Calculated properties

| Formula | Space group | Case | Functional | Remark | Result | experiment |
|---|---|---|---|---|---|---|
| MoGeSi | Cmmm | - | PBEsol | doubtful: it includes the strain energy of another functional's geometry | enthalpy of formation -0.39 eV/atom | - |
| Ga3InSe4 | P21/m | point defect v_Ga⁰ (site 2 of 3), 32-atom cell | r2SCAN+D3(BJ)-ATM | doubtful: the moment doesn't fit the electron count, so bands are partly filled on this k-mesh | calculated largest energy gap near the Fermi level 0.615 eV; calculated E_LUMO − E_HOMO 0.000 eV | - |
| Cd6S5Se | P3m1 | neutral S vacancy (site 1 of 5), 36-atom cell, from the pure elements | PBEsol | - | E_f 2.80 eV | - |
| In3AsSb2 | P3m1 | point defect Pb_In (next to 3 As and 1 Sb), 16.7% Pb | PBEsol | - | unit-cell parameter a 4.584 angstrom; lattice constant c 11.07 angstrom; average of the 4 shortest interatomic distances from the doping site 2.822 angstrom; relative change in mean atomic volume 3.389 % | - |
| WSi3C4 | P3m1 | - | PBE | - | unit-cell parameter a 3.104 angstrom; lattice constant c 10.67 angstrom; D_calc 5.895 g/cm3; ⟨dNN⟩ 1.913 angstrom; minimum interatomic distance 1.891 angstrom | - |
| In2GaAl2Sb5 | Imm2 | (100) surface, 6.8 Å film | PBE | - | E_vac − E_CBM 4.49 eV | - |
| Ti3CN2 | P-3m1 | Se substituting for N, 1 in 8 | PBE | - | ΔE_sub 4.37 eV | - |
| CrV | Pm-3m | - | MACE-MPA-0 (machine-learned potential) | - | mixing energy relative to V and Cr in the Im-3m structure -79.81 meV atom⁻¹ | - |
| Mg2Si | Fm-3m | point defect Ag_Mg, 1 in 32 | PBE+D3(BJ) | - | calculated largest energy gap near the Fermi level 0.307 eV; calculated E_LUMO − E_HOMO 0.000 eV | undoped Mg2Si (antifluorite, Fm-3m): band gap = 0.77 eV (0 K, indirect) |
| Sn2Si3C4Ge | Cm | P substituting for C (site 3 of 4), 1 in 12 | rev-vdW-DF2 | - | density of states within about 0.4 eV of the Fermi energy 0.135 states/eV per atom | - |
| GaAlCl6 | C2 | - | r2SCAN+rVV10 | doubtful | electron effective mass 2.28 m0 | - |
| KSbSe2 | P2/c | point defect Bi_Se (site 2 of 2), 1 in 16 | PBE | - | net spin magnetization integrated over the cell 1 μB; maximum site-projected spin moment 0.282 μB | - |
| Ag | - | slab model of the (0001) surface, about 12 Å thick, with Au for the outermost Ag | PBE | doubtful | work function Φ 4.94 eV | - |
| Sn2Ge3SeTe4 (010) surface | Cm | 8.5 Å film | r2SCAN | doubtful: the k-mesh, or the interpolation on it, may be too coarse | E_vac − E_CBM 3.97 eV | - |
| PtHfS2Se2 | Pm | 2D form, 2 layers | MACE-MPA-0+D3(BJ) (machine-learned potential) | - | cleavage energy Ecl 0.58 J m⁻² | - |
| Nb2Ta3C5 | Cm | - | PBEsol | - | enthalpy of formation -0.23 eV/atom | - |
| Bi2Sb4Se3Te6 | - | 2D form | PBE+D3(BJ) | - | E_vac − E_CBM 4.46 eV | - |
| TaWSe4 | Cm | sheet, 2 layers | PBE | - | density of states within about 0.2 eV of the Fermi energy 0.559 states/eV per atom | - |
| CoCu3 | R-3m | - | MACE-MPA-0 (machine-learned potential) | - | lowest zone-center optical phonon frequency (negative if imaginary) 79.36 cm^-1 | - |
| KO3Br | R3m | neutral K vacancy, 45-atom cell, from the pure elements | vdW-DF-cx | doubtful: it includes the strain energy of another functional's geometry | E_f 6.17 eV | - |
| Hg3CdZn2S3Te3 | Cm | - | r2SCAN+D4 | - | calculated E_gap 0.00 eV | - |
| TaSiC2 (11-20) surface | P63mc | 4.8 Å film | PBE | - | ⟨dNN⟩ 1.902 angstrom; geometric slab thickness excluding atomic radii 3.402 angstrom; minimum interatomic distance 1.828 angstrom | - |
| zinc-blende AlP | F-43m | (110) surface, 5.8 Å film | PBEsol | - | E_vac − E_CBM 5.29 eV | - |
| SnGeO2 | - | 2D form | PBEsol | - | E_vac − E_CBM 3.01 eV | - |
| GeO2 (001) surface | P43212 | 9.1 Å film | LDA | - | E_vac − E_CBM 6.56 eV | - |
| AlCu2Co2 | Imm2 | - | r2SCAN | - | net magnetization 0.61 μB/atom | - |
| L12 AuCu3 (111) surface | - | 4.4 Å film | r2SCAN | - | work function Φ 4.81 eV | - |
| NbSn3S8 | - | sheet | PBE | doubtful | density of states within about 0.4 eV of the Fermi energy 0.274 states/eV per atom | - |
| ZnHgMgS3 (11-20) surface | P3m1 | 6.0 Å film | PET-OMAD-S+D3(BJ) (machine-learned potential) | - | E_surf 0.68 J m⁻² | - |
| GaInN2 | P3m1 | point defect v_In⁰ (site 1 of 2), 32-atom cell | PBEsol | - | average outward relaxation of the first-neighbor shell around the defect 0.092 angstrom; largest host-atom relaxation distance 0.095 angstrom | - |
| Al6CuRu2 (100) surface | C2/m | 4.2 Å film | r2SCAN | - | density of states within about 0.2 eV of the Fermi energy 0.440 states/eV per atom | - |
| Pb4S3Se (11-20) surface | R-3m | 4.2 Å film | HSE03 | - | calculated E_gap 2.15 eV | - |